Calculations on a nanosheet of monoclinic MoSSe (Cm) (1-layer-thick film) with HSE06@PBE (remark: doubtful) yield a valence band maximum below the vacuum level of 5.5 eV. With hybrid DFT (HSE06), we obtain for monoclinic In3GaAs2Sb2(010) (Cm) (6.6 Å thick film) a valence band maximum below the vacuum level of 5.1 eV. With vdW-DF-cx, we obtain for orthorhombic CsCNO(100) (Pnma) (11.7 Å thick film) a valence band maximum below the vacuum level of 5.9 eV. With AM05, we obtain for the (010) surface of Cd3SSeTe (Cm) (8.7 Å film) a valence band maximum below the vacuum level of 5.7 eV. Calculations on monoclinic RbSO2F(001) (P2_1/m) (6.8 Å thick film) with DFT-PBEsol yield a valence band maximum below the vacuum level of 6.3 eV. Calculations on a nanosheet of orthorhombic Sb2AsClBr2 (Pmn2_1) (1-layer-thick film) with PBE+D3(BJ) (remark: doubtful: the cell's symmetry or starting geometry may have kept it from a lower structure) yield a valence band maximum below the vacuum level of 4.7 eV. With DFT (LDA), we obtain for a nanosheet of rhombohedral MgNSe3 (R-3) (1-layer-thick film) a valence band maximum below the vacuum level of 5.7 eV. Calculations on a nanosheet of monoclinic BiSb3S3Te3 (Cm) (1-layer-thick film) with DFT (LDA) (remark: doubtful) yield a valence band maximum below the vacuum level of 5.1 eV. With DFT-PBE, we obtain for monoclinic HfO2(001) (P2_1/c) (5.2 Å thick film) a valence band maximum below the vacuum level of 7.1 eV. Calculations on a nanosheet of As with DFT-PBE yield a valence band maximum below the vacuum level of 4.4 eV. Calculations on tetragonal ZrO2(100) (3.6 Å thick film) with DFT-PBE yield a valence band maximum below the vacuum level of 6.2 eV. Calculations on the (110) surface of rock-salt KCl (Fm-3m) (6.6 Å film) with rSCAN yield a valence band maximum below the vacuum level of 6.0 eV. In the lab, KCl (Fm-3m) shows an ionisation energy of 8.72 eV (photoelectric threshold). Calculations on hexagonal CdTe(11-20) (13.8 Å thick film) with DFT-PBEsol yield a valence band maximum below the vacuum level of 5.3 eV. In the lab, CdTe (F-43m) shows an ionisation energy of 5.8 eV. With PBE+D3(BJ), we obtain for a nanosheet of hexagonal WSeTe (P6_3mc) (2 layers thick) (remark: doubtful) a valence band maximum below the vacuum level of 5.3 eV. Calculations on a sheet of Janus SnSSe (P3m1) (4 layers) with DFT (LDA) (remark: doubtful) yield a valence band maximum below the vacuum level of 6.4 eV. With PBE+D3(BJ), we obtain for the (010) surface of Ga2AlSbAs2 (Imm2) (18.8 Å film) a valence band maximum below the vacuum level of 4.7 eV. Calculations on a nanosheet of rhombohedral Bi2Te3 (R-3m) (1-layer-thick film) with DFT (LDA) yield a valence band maximum below the vacuum level of 5.6 eV. Experimentally, Bi2Te3 (R-3m) has an ionisation energy of 5.3 eV (photoemission threshold). With DFT-PBE, we obtain for rhombohedral In4AlAs5(11-20) (R3m) (4.3 Å thick film) a valence band maximum below the vacuum level of 5.2 eV. With DFT-PBE, we obtain for orthorhombic HfZrO4(010) (Pmmn) (3.6 Å thick film) a valence band maximum below the vacuum level of 6.2 eV. With HSE06@PBE, we obtain for a nanosheet of ZrSeS2 (remark: doubtful) a valence band maximum below the vacuum level of 6.2 eV. Calculations on a sheet of CaHBr (P4/nmm) (3 layers) with DFT-PBE yield a valence band maximum below the vacuum level of 6.9 eV. Calculations on Ge(001) (H-terminated 7.1 Å slab) with optB88-vdW yield a valence band maximum below the vacuum level of 5.1 eV. With DFT (LDA), we obtain for a nanosheet of rhombohedral Ga2SeS (R3m) (2 layers thick) (remark: doubtful) a valence band maximum below the vacuum level of 5.4 eV. Calculations on rhombohedral ScAlN2(11-20) (R3m) (8.2 Å thick film) with hybrid DFT (HSE06) yield a valence band maximum below the vacuum level of 4.8 eV.